the reaction SiHFI(g) + e⁻ → SiHF(g) + I⁻(g) was studied in r2SCAN-D4//ωB97X-D3(BJ) (remark: not checked against measurements), where its thermochemical threshold energy at 0 K equals -0.73 eV.
Within r2SCAN + Boltzmann transport with a constant mean free path, Hf₃Au₂Al (Fd3̄m, cubic) (r2SCAN lattice parameters and atomic positions) (remark: not checked against measurements) is found to have a transverse orbital magnetoresistance Δρ/ρ (averaged over three axes, with field times mean free path at 100 T nm) of 6.6 %, a transverse orbital magnetoresistance Δρ/ρ (averaged over three axes, with field times mean free path at 1000 T nm) of 130 %, a longitudinal orbital magnetoresistance Δρ/ρ (averaged over three axes, with field times mean free path at 100 T nm) of 3.1 % and a longitudinal orbital magnetoresistance Δρ/ρ (averaged over three axes, with field times mean free path at 1000 T nm) of 29 %.